DFT results

compound  system  method  remark  harmonic wavenumber [cm-1]
otherwise H-terminated Si(110)  band of the bend of OH bonded to Si (mixed with the Si-O stretch of OH bonded to Si; motion of the slab's own bonds; one mode per cell) at the reacting site after the step H2O(g) → OH* + H* (at two bonded surface atoms (bare Si and bare Si)), simulation cell of 1.3 nm²  r²SCAN+rVV10  the product may have lower forms  888